First-principles data

Al1 Bi2 Fe1 O6 in Pmm2 by HSE06 (remark: not the ground state) => maximum spin magnetic moment on a single atom 4.149 μ_B